Calculated properties

compound & space group & case & functional & remark & result & experiment \\
\hline
2H-SiGe & - & - & SCAN & doubtful: it includes the strain energy of another functional's geometry & heat of formation 0.0 eV atom⁻¹ & - \\
TaNbC & Cm & P substituting for C (site 2 of 2), 11.1% P & r2SCAN & - & unit-cell parameter a 5.482 Å; b-axis length 9.494 Å; cell parameter along the c axis 4.977 Å; average nearest-neighbor distance at the 6-coordinate dopant site 2.368 Å; lattice volume change on a per-atom basis 3.272 % & - \\
HgCsSbSe$_2$S & Cmc2$_1$ & - & PET-OMat-S (machine-learned potential) & doubtful: the cell and its end members may not have kept one structure & enthalpy of mixing ΔH$_{mix}$ from the Cmc21 end members CsHgSbSe$_3$ and CsHgSbS$_3$ 8.715 meV/atom & - \\
RuNi & - & (101) film, about 8 Å thick ({111} on the underlying cubic axes) & r2SCAN & - & average DOS within approximately ±0.2 eV of the Fermi level 1.315 states/eV per atom & - \\
BN & - & neutral vacancy on the N sublattice (VN) in a sheet, in-plane biaxial strain ε = +1.6%, 32-atom cell, N-rich limit & PBE & doubtful: it includes the strain energy of another functional's geometry & ΔE$_f$ 8.1 eV & - \\
TaKO$_3$ & Pm-3m & neutral vacancy on the O sublattice (VO), 35-atom supercell, elemental reference states & PBEsol & - & ΔE$_f$ 6.0 eV & - \\
B1 MgO(001) & - & 8.4 Å thick film & SCAN & - & electron affinity 1.3 eV & MgO (rocksalt, Fm-3m): electron affinity 0.85 eV (300 K) \\
A-type Sc$_2$O$_3$ & - & N atom occupying an O lattice site (NO) (6-fold site), doped with 5.56% nitrogen & PBEsol & - & unit-cell parameter a 3.358 Å; cell parameter along the c axis 5.533 Å; average nearest-neighbor distance at the 6-coordinate dopant site 2.387 Å; lattice volume change on a per-atom basis 0.329 % & - \\